DFT results

| crystal | method | remark | static dielectric constant |
|---|---|---|---|
| a-(SnO2)0.644(ZnO)0.244(In2O3)0.111 | r2SCAN | a learned potential made the glass | 15.2 |
| a-Al0.5Hf0.5O1.317N0.289 | r2SCAN | a learned potential made the glass | 14.5 |
| amorphous 22.7Lu2O3·41.7HfO2·35.6TiO2 | r2SCAN | a learned potential made the glass | 18.5 |
| amorphous 83.7TiO2·12.2Ta2O5·4.1Lu2O3 | r2SCAN | a learned potential made the glass | 25.8 |
| amorphous 77Al2O3·23Nb2O5 | r2SCAN | a learned potential made the glass | 11.3 |
| amorphous Si71Ca21Al8 oxide | r2SCAN | a learned potential made the glass | 5.89 |
| amorphous 52.3Al2O3·34.6B2O3·13.1SiO2 | r2SCAN | a learned potential made the glass | 6.07 |
| amorphous 54.3ZrO2·30.9HfO2·6.4Lu2O3·8.5TiO2 | r2SCAN | a learned potential made the glass | 22.8 |
| a-Zr0.76Mg0.24O0.917N0.562 | r2SCAN | a learned potential made the glass | 24.5 |
| a-(In2O3)0.613(SnO2)0.226(ZnO)0.161 | r2SCAN | a learned potential made the glass | 15.9 |
| amorphous Ga50In27Sn23 oxide | r2SCAN | a learned potential made the glass | 13.8 |
| amorphous Si60Ca20Zr20 oxide | r2SCAN | a learned potential made the glass | 8.64 |